First-principles data

Formula	Symmetry	Case	Method	Result
Yb2O2Se	P-3m1	-	r2SCAN	N_5d(E_F) of Yb in states/(eV·Yb atom) 0.058; N_4f(E_F) of Yb in states/(eV·Yb atom) 1.90; N_2p(E_F) of O in states/(eV·O atom) 0.097; N_4p(E_F) of Se in states/(eV·Se atom) 0.53
intermetallic Sr2Pt4Zn5	#69	-	r2SCAN	hyperbolic spectral bandwidth Δ(ħω) 0.00 eV; mean imaginary dielectric constant ε₂ due to interband transitions at wavelengths of 800 to 2500 nm 36
sodium lithium plutonium chloride Na2LiPuCl6	#146	-	r2SCAN+rVV10	electron DOS effective mass 21 m₀; CB effective density of states at room temperature 2.4e+21 cm⁻³; energy difference from the first conduction band to the next with the same spin 0.01 eV; energy of the opposite-spin conduction band minimum above the CBM 1.64 eV; hole DOS mass m_dh 28 m₀; N_V (300 K) 3.7e+21 cm⁻³
CsSmS2	R-3m	-	r2SCAN+rVV10	5p-projected electron count per Cs site in the occupied bands 6.0; Cs 5p-band center vs. VBM (occupied states) -7.85 eV; 5d-projected electron count per Sm site in the occupied bands 1.8; 3p-projected electron count per S site in the occupied bands 4.9; S 3p-band center vs. VBM (occupied states) -1.26 eV
intermetallic WRhPdPt	#99	-	r2SCAN	L* (CIELAB colour) 84; CIE a* -2; CIE 1976 b* coordinate 0.00; chroma C* 2
Mg2FeNbO6	R3	-	r2SCAN+U shifted to the HSE06 gap	long-wavelength limit of the optical refractive index n_∞ 2.08; ε_∞ 4.35; n(589 nm) 2.15; zero-frequency electronic birefringence Δn(0) 0.070; birefringence value (Δn) at λ = 589 nm 0.076; Abbe no. 22
C8H16MnN8O6	P21/c	-	r2SCAN+rVV10	manganese site moment 4.24 Bohr magnetons
molybdenum gallium germanide Mo6GaGe	#200	-	r2SCAN	mean atomic volume 15.0 A^3/atom
intermetallic CuAg2Au6	#12	-	r2SCAN	principal component of the electric field gradient at the silver site -1.09 ×10²¹ V/m²; Ag quadrupolar asymmetry parameter η_Q 0.47
gold tin antimonide Au2SnSb	#47	119Sn Mössbauer effect	r2SCAN	isomeric shift of Sn referred to CaSnO3 or SnO2 2.46 mm/s; Sn quadrupole splitting -0.13 mm/s; principal component of the electric field gradient at the tin site 1.52 ×10²¹ V/m²; Sn quadrupolar asymmetry parameter η_Q 0.37
yttrium selenide YSe3	#63	-	r2SCAN+rVV10	400–700 nm absorption cross section per volume of a sphere in water in the small-particle limit 33 μm²/μm³; 700–1350 nm absorption cross section per volume of a sphere in water in the small-particle limit 1.1 μm²/μm³
BaNiAs	P213	-	r2SCAN	unscreened Drude ħω_p 1.62 eV; lowest plasmon energy 11.93 eV; total solar absorptance of an opaque surface 56 %; visible light transmittance of a 10 nm film 40 %; mean imaginary dielectric constant ε₂ due to interband transitions at wavelengths of 800 to 2500 nm 18
intermetallic Sc2RhZn16	#160	-	r2SCAN	bare plasma frequency ω_pl 3.26 eV; rms electron group velocity at E_F 3.71 ×10⁵ m/s; ρ_0λ product 19.2 ×10⁻¹⁶ Ω m²; plasma frequency along the direction where it is lowest 2.97 eV; maximum plasma frequency 3.78 eV; resistivity scaling figure of merit ρλ for the best axis 14.9 ×10⁻¹⁶ Ω m²
Ca3Ge2As4	P21/c	-	r2SCAN	VB1–VB2 splitting 0.19 eV
rubidium titanium selenide Rb3TiSe3	#12	-	r2SCAN+rVV10 shifted to the HSE06 gap	long-wavelength limit of the optical refractive index n_∞ 2.02; ε_∞ 4.07; n(589 nm) 2.22; zero-frequency electronic birefringence Δn(0) 0.165; birefringence value (Δn) at λ = 589 nm 0.216; optical absorption edge at 1 μm⁻¹ (direct transitions only) 2.07 eV
Sr2Mg5In3	Ibam	-	r2SCAN	minimum Mg–In interatomic distance 2.82 Å; minimum Sr–Mg interatomic distance 3.52 Å